Simulation summary

Compound; System; Theory; Remark; H-N distance at the transition state (a bond that the reaction forms) [Å]; Sn-O distance at the transition state (a bond that the reaction forms) [Å]; O-H distance at the transition state (a bond that the reaction breaks) [Å]; Sn-N distance at the transition state (a bond that the reaction breaks) [Å]; Lower bound on the transition state's imaginary frequency [cm-1]
amorphous SiO₂ with 4.1 × 10¹⁴ OH groups/cm²; "reaction O-H* + O-SnMe(NMe2)2* → (O)2SnMe(NMe2)* + HNMe2 (later ligand exchange; following O-H* + SnMe(NMe2)3 → O-SnMe(NMe2)2* + HNMe2; the grafted Sn is bonded to one O of the surface), 1.45 nm² cell"; r²SCAN+rVV10; one patch of a glass that a learned potential made; 1.29; 3.34; 1.20; 2.11; 355